DFT results

## orthorhombic Li4AgAuF10 (Amm2, No. 38)
PBE results
mean distance from Au to its 4 nearest neighbours: 1.971 Å